Calculated properties

## lone Mo ad-atom directly on ZrN(100), with no layer in between
transition-state theory on rev-vdW-DF2 results
remark: the same calculation in r2SCAN+rVV10 missed its lab check on barriers; the program warned about an electronic state; the prefactor is assumed, and may be tenfold off
single-path hopping rate in the most favorable direction at 25 °C: 1.8e-09 s⁻¹
single-path hopping rate in the most favorable direction at 100 °C: 4.8e-05 s⁻¹
single-path hopping rate in the most favorable direction at 250 °C: 5.8 s⁻¹
single-path hopping rate in the most favorable direction at 400 °C: 4100 s⁻¹

## In2O3 in the amorphous phase, In atom (neighbours O at 2.13, 2.24, 2.24, 2.24 and 2.36 Å; H at 1.78 Å; nearest metal In at 3.16 Å; 1.78 Å from the defect) at an O vacancy holding two H (charge 0; as two H on metals; the missing O was bonded to 4 In; nearest metals In at 1.8 Å, In at 2.4 Å, In at 2.5 Å, In at 3.1 Å and In at 3.7 Å)
r2SCAN results
remark: not checked against measurements; a learned potential made the glass; with the core hole its sign may differ
In 1s BE shift (initial state only) vs. mean In BE of the defect-free film: -0.12 eV
initial-state In 1s core-level binding energy shift relative to the same atom in the defect-free structure: -0.14 eV

## zirconium at the coincidence-lattice interface between the (001) faces of Mo and TiN, substituting for Mo 2.9 Å from the interface plane, one solute atom per 0.79 nm², matched at 8:9 surface cells, rotated by 45°, TiN strained by -0.7% and -0.7%
r2SCAN results
remark: not checked against measurements; an idealized interface, with no sites tried inside the TiN
segregation energy ΔE_seg from a bulk Mo substitutional site (negative if bound): -0.14 eV

## m-zirconium oxide, defect pair of interstitial H and a N atom occupying an O lattice site, charge +1, spin 1/2, on the O site with 3 Zr at a mean 2.09 Å, about C1 symmetry, nucleus: O with 3 Zr at 2.05 to 2.20 Å, 2.64 Å from the atom with the most spin
DD-PBE0 on HSE06 geometries results
remark: this charge is never the stable one
¹⁷O hyperfine coupling (A_xx + A_yy + A_zz)/3: -17.5 MHz
¹⁷O axial hyperfine parameter b with A∥ = a + 2b: -11.1 MHz
Voronoi spin population of the atom: 0.066 electrons

## gaseous Mo(NCMe), name: (acetonitrile)molybdenum
r²SCAN-D4//ωB97X-D3(BJ) results
remark: not checked against measurements; a ground state's spin is unsure
adiabatic electron affinity E_ea: 0.67 eV
vertical detachment energy of the anion: 0.69 eV

## the gas-phase dissociative electron attachment e⁻ + MoO2Cl2 → MoO2Cl + Cl⁻
CCSD(T)//ωB97X-D3(BJ) results
remark: not checked against measurements; some of this molecule's thresholds have a large triples correction
thermodynamic threshold (T = 0 K): 0.67 eV

## amorphous In-Ga-Zn-O (In:Ga:Zn = 1:3:2), Ga atom (bonded to 5 O at 1.86 to 2.09 Å), undefected host, quenched structure no. 5
LAK on r²SCAN geometries results
remark: such values missed their lab check; a learned potential made the glass
C_Q(⁷¹Ga): 13.4 MHz

## α-cristobalite SiO2(101) with 4.9 single silanols per nm², reaction O-HfCl3* + OH → O-HfCl2(OH)* + Cl (ligand's substitution by a radical; following O-H* + HfCl4 → O-HfCl3* + HCl; the grafted Hf is bonded to one O and one OH of the surface), 1.63 nm² cell
RPBE//r²SCAN+rVV10 results
remark: not checked against measurements; an electron probably moves on adsorption; the surface has already gained unpaired spins
binding energy before reaction (negative if bound): -1.10 eV

## SiH4 on Ni/Si-terminated NiSi(111) with preadsorbed acac (1.9 nm⁻²), 1.54 nm² cell, acac: acetylacetonate
r²SCAN+rVV10//rev-vdW-DF2 results
remark: the same calculation in rev-vdW-DF2 missed its lab check on clean surfaces; the clean surface's cell may differ in width
adsorption energy relative to that on the clean surface (positive = destabilized): -0.05 eV

## amorphous Ga-Zn oxide (Ga:Zn = 5:1), Ga atom (bonded to 5 O at 1.87 to 2.09 Å), defect-free, quenched sample 1
r2SCAN results
remark: such values missed their lab check; a learned potential made the glass
C_Q(⁷¹Ga): -24.3 MHz
η (EFG): 0.56

## Zn replacing one Sn atom in isolated 1L puckered SnS
r²SCAN+rVV10+SOC results
remark: such values missed their lab check
(0/-2) thermodynamic transition level above the valence band edge: 1.95 eV
(0/-2) thermodynamic transition level below the conduction band edge: -0.16 eV
absolute (0/-2) transition level (vacuum level = 0): -3.02 eV

## zinc-blende boron nitride, defect pair of interstitial H and a C atom occupying a N lattice site, defect charge of 0
r2SCAN results
remark: such values missed their lab check
ΔE_B(N 1s) relative to the perfect crystal (initial state, mean of 2 atoms 2.2 Å from the defect centre): 0.15 eV
ΔE_B(N 1s) relative to the perfect crystal (initial state, mean of 2 atoms 2.3 Å from the defect centre): 0.12 eV
ΔE_B(N 1s) relative to the perfect crystal (initial state, mean of 2 atoms 2.9 Å from the defect centre): -0.12 eV
ΔE_B(N 1s) relative to the perfect crystal (initial state, mean of 2 atoms 3.0 Å from the defect centre): -0.10 eV

## bare Co(0001), ordered monolayer of the phosphonic acid C12H27O3P (R-PO(OH)2 → RPO3H* + ½ H2, R = dodecyl), 3.17 molecules per nm², 1 per cell
rev-vdW-DF2 results
remark: this kind of calculation missed its lab check; such changes were mostly too negative
work function shift ΔΦ on coating: -1.09 eV

## FeSi-type RuSi in P213, interstitial Fe
r²SCAN with HSE06 band edges results
remark: a lower state may be missing; a further charge may be stable; a charge may not be stable; this method missed its lab check
minimum stable charge state: -2 e

## Ru(0001) surface under thermal ALD of Ru with Ru(CO)5, NH3 and H2 supplied in turn, doses: 10 Pa for 2 s then 100 Pa for 10 s then 100 Pa for 10 s, with 5 s purges
a mean-field microkinetic model on RPBE//rev-vdW-DF2 (worse than guessing on published processes) results
remark: this model missed its lab check; the model has no sink for the precursor's carbon, so any that stays limits growth; unlimited, CVD-like growth from an endless supply of gas
net Ru loading per cycle at T = 100 °C: 770 atoms/nm²
net Ru loading per cycle at T = 200 °C: 130000 atoms/nm²
net Ru loading per cycle at T = 300 °C: 140000 atoms/nm²
net Ru loading per cycle at T = 400 °C: 130000 atoms/nm²

## copper dialuminide in I4/mcm, tetragonal, freestanding (100) thin film (t = 1.1 nm), 11-layer slab, Al-terminated on both sides, outermost Al–Al interlayer spacing 1.09 Å before relaxation
RPBE on rescaled r²SCAN geometries results
Fermi-level DOS per atom: 0.372 states/(eV atom)